Computed values

| Crystal | Symmetry | System | Theory | Remark | Result |
|---|---|---|---|---|---|
| SrNiAgGe | P4/nmm | (100) surface, 5.9 Å film | r²SCAN | - | work function 2.80 eV |
| GaLaSe2 | Pm | La_{i}^× defect, cell size N_atoms = 24 | HSE06 | - | calculated gap between filled and empty levels 0.000 eV |
| Ba2MnO6U | Fm-3m | V_{Mn}^× defect, cell size N_atoms = 40 | PBEsol+U+SOC | doubtful: the moment doesn't fit the electron count, so bands are partly filled on this k-mesh | net spin moment of the cell 11.93 μB; largest spin moment on one atom 3.244 μB; largest orbital moment on one atom, in size 1.490 μB |
| Cu3Ni7(100) slab | C2/m | 12.3-Å-thick slab | LDA | - | work function 4.80 eV |
| tetragonal strontium hafnate | I4/mcm | Cd_{Sr} defect, 1 out of 8 | r²SCAN+D3(BJ) | doubtful: the cell's symmetry or starting geometry may have kept it from a lower structure | substitution energy 5.01 eV |
| CoRh(10-10) slab | P-3m1 | 9.0-Å-thick slab | SOGGA | doubtful: it includes the strain energy of another functional's geometry | surface energy 2.76 J/m² |
| MnS2O6F2 (manganese(II) fluorosulfate) | P-3 | - | LDA+U | - | volume 12.6 Å³ per atom |
| F12MnTa2 | P-1 | isolated sheet, 1-layer | r²SCAN+rVV10 | - | largest spin moment on one atom 4.422 μB |
| F7In3Se | P3m1 | isolated sheet, 2 layers thick | HISS | - | calculated band gap 4.57 eV |
| H3NO6Sr2 | P-62m | Si_{N} defect, 16.7% Si doping | r²SCAN | - | net spin moment of the cell 1 μB; largest spin moment on one atom 0.051 μB |
| CrB-type vanadium monoboride(100) slab | - | 9.0-Å-thick slab | LDA | - | density of states within about 0.2 eV of the Fermi level 0.677 states/eV per atom |
| MgO6Si2Zn(001) slab | C2/c | 7.4-Å-thick slab | HSE06 | - | mean distance to the nearest neighbour 1.690 Å; distance between the film's outermost nuclei 6.350 Å; shortest distance between two atoms 1.548 Å |
| Ga3N6ScY2 | C2 | - | HSE06 | - | mean distance from Y to its 6 nearest neighbours 2.342 Å; mean distance from Ga to its 6 nearest neighbours 2.214 Å |
| Mg2Rh | P-62m | - | HSEsol | - | calculated band gap 0.00 eV |
| La4Si3 | I-43d | - | r²SCAN | - | formation energy -0.77 eV per atom |
| Co2LaPSi | I4mm | Se_{P} defect, 1 out of 5 | PBEsol | - | substitution energy 0.73 eV |
| W2Mo3S4Se6 | Cm | neutral S-on-Se antisite (site 6 of 6), 30-atom cell, from the pure elements | r²SCAN+rVV10 | doubtful: it includes the strain energy of another functional's geometry | formation energy -0.51 eV |
| Nb2NiS6 | C2/m | isolated sheet, 2 layers thick | r²SCAN+rVV10 | - | work function 5.82 eV |
| ordered Al2Se0.5S2.5 | Cm | - | rVV10 | - | mean electron effective mass 0.60 electron masses |
| Ag3Ba2S2Se2(100) slab | I4/mmm | 7.1-Å-thick slab | BEEF-vdW | - | work function 4.82 eV |
| Ag3Au2 | C2/m | V_{Ag}^× defect (site 2 of 2), 30-atom supercell, Ag-rich conditions | PET-OMat-S (machine-learned potential) | - | formation energy 0.72 eV |
| Al3Ca2Pt4Sc | P-4m2 | Sc_{Al}^× defect (8-fold site), cell size N_atoms = 30 | r²SCAN | - | mean outward shift of the defect site's first shell of neighbours 0.048 Å; largest shift of a host atom 0.097 Å |
| Hf6VSb2 | P31m | neutral Sb vacancy, 27-atom cell | SCAN+rVV10 | - | density of states within about 0.4 eV of the Fermi level 0.824 states/eV per atom |
| Al3As8Ga4In | Pm | Fe_{Ga} defect (site 4 of 4), 1 out of 16 | BEEF-vdW | doubtful: it includes the strain energy of another functional's geometry | substitution energy 1.77 eV |